Calculated properties

the study of adsorption in BEEF-vdW (on RPBE's structures) predicts that the (001) surface plane of TiSiAs (P4/nmm) (slab: large) has a spread of the adsorption energy of Cl over BEEF-vdW's ensemble of 0.14 eV. DFT (r2SCAN) gives Li5ZnNbN4 (Pmmn) a volume of 10.2 Å³ per atom. DFT (r2SCAN) predicts that V$_{3}$Mg$_{3}$O$_{8}$ (R$\bar{3}$m) has a density of 4.01 g/cm³, an energy above competing phases of -1 meV/atom and a cohesive energy of 5.80 eV/atom. DFT (r2SCAN) gives Pt$_{3}$Ho (Pm$\bar{3}$m) a density of 18.36 g/cm³, an energy above competing phases of -103 meV/atom and a states at Fermi level of 0.72 per eV per atom. DFT (r2SCAN) predicts that W$_{3}$Mg$_{2}$O$_{8}$ (P6$_{3}$mc) has an energy of formation of -2.42 eV per atom. DFT (r2SCAN) predicts that Cu at infinite dilution in Re$_{2}$B$_{3}$ (P6$_{3}$/mmc) has a heat of solution of Cu of 3.14 eV, a heat of solution of Cu at saturation of 3.14 eV, a change of volume by one atom of Cu of -0.9 Å³ and an excess of the heat at saturation over that from the element of 0.00 eV. r²SCAN+rVV10 predicts that Be$_{7}$P$_{3}$ON$_{9}$ (Pmc2$_{1}$) has a net moment of 0.00 μB per atom. r²SCAN+rVV10 gives Sr$_{32}$Te$_{31}$ (Pm$\bar{3}$m) (spin-unpolarized) a density of 4.75 g/cm³ and a cohesive energy of 4.22 eV/atom. DFT (r2SCAN) predicts that CaCu3Al2Ta2O12 (Pn-3) has a volume of 10.0 Å³ per atom. DFT (r2SCAN) gives Zr$_{3}$MgLi$_{4}$N$_{6}$ (P3) a computed least direct gap of 2.60 eV. r²SCAN+rVV10 gives the (010) surface plane of AlP (Pbam) (against: water) a semilocal ionisation energy of 5.92 eV and a semilocal electron affinity of 3.72 eV. DFT (r2SCAN) predicts that VUCuO$_{6}$ (P2$_{1}$/c) has a density of 5.00 g/cm³, an energy above competing phases of 43 meV/atom and a cohesive energy of 5.94 eV/atom. hybrid DFT (HSE06) predicts that Ti8Nb3SbO26 (P2/m) has a computed band gap of 3.81 eV. r²SCAN+rVV10 gives the (110) surface plane of AlCd$_{2}$AgS$_{4}$ (Pmn2$_{1}$) a surface energy of 0.48 J/m². hybrid DFT (HSE06) gives SiS2 (I-42d) a computed least direct gap of 4.75 eV, a density of 0.73 g/cm³ and an energy above competing phases of 12 meV/atom. Experimentally, SiS2 (Ibam) has a density of 2020 kg/m³ (298 K). r²SCAN linear response gives Co$_{8}$Se$_{3}$S$_{13}$ (R3) (transition: Curie) a mean-field Curie temperature by linear response of 506 K, a Curie-Weiss temperature by linear response of 502 K, a magnon bandwidth by linear response of 366 meV and a spin-wave stiffness by linear response of 1045 meV Å². r²SCAN+rVV10 predicts that HoHI$_{2}$ (P6$_{3}$/mmc) (remark: 4f moments left out) has a net moment of 0.00 μB per atom. DFT-PBEsol predicts that the (001) surface plane of La$_{5}$ON$_{4}$ (I4/m) has a surface energy of 0.68 J/m². DFT (r2SCAN) gives GaFe$_{6}$Sc$_{7}$ (R$\bar{3}$) a net moment of 0.70 μB per atom. DFT (r2SCAN) predicts that TlZr$_{3}$C$_{2}$Sb (P3m1) has a density of 8.11 g/cm³, a cohesive energy of 6.00 eV/atom and a states at Fermi level of 0.333 per eV per atom. r²SCAN+rVV10 gives TaS (I4$_{1}$md) a net moment of 0.00 μB per atom. DFT (r2SCAN) predicts that the (001) surface plane of LaCaSi$_{2}$ (Pmmn) has a surface energy of 0.57 J/m². r²SCAN+rVV10 predicts that K3TlLa4Se8 (R-3m) has a bulk modulus of 38 GPa. DFT (r2SCAN) gives PtAg3 (I4/mmm) an energy of formation of -0.01 eV per atom. DFT (r2SCAN) predicts that the (010) surface of CuAsTe (Pnma) (slab: large) has an adsorption energy of H by r2SCAN of -0.28 eV, an adsorption energy of Cl by r2SCAN of -0.41 eV and an adsorption energy of H less that of Cl by r2SCAN of 0.13 eV. DFT (r2SCAN) predicts that the (111) surface of HgF2 (Fm-3m) has an adsorption energy of CO by the try's functional of -0.29 eV and a length of the adsorbed CO's bond of 1.121 Å. r²SCAN+rVV10 gives neutral Va$_{Se}$ in ZnLu$_{2}$Se$_{4}$ (P$\bar{3}$m1) (Se-rich) a defect formation energy of 3.91 eV. DFT (r2SCAN) predicts that Nb$_{2}$F$_{5}$ (Im$\bar{3}$m) has an elongation of the equilibrium shape of 1, a flatness of the equilibrium shape of 1, a mean surface energy of the equilibrium shape of 0.43 J/m², a formation energy of a 5 nm particle of -2.989 eV per atom and a sphericity of the equilibrium shape of 0.92. r²SCAN+rVV10 predicts that La2InAlO6 (Cmc21) has a net moment of 0.00 μB per atom. DFT (r2SCAN) predicts that CuNb$_{6}$Te (Pm$\bar{3}$) has an energy of formation of -0.05 eV per atom. hybrid DFT (HSE06) predicts that PtPd$_{2}$As (I$\bar{4}$) has a net moment of 0.00 μB per atom. DFT (r2SCAN) gives the (01$\bar{1}$1) surface plane of Ac$_{4}$O$_{5}$Te (P$\bar{3}$m1) a surface energy of 0.63 J/m².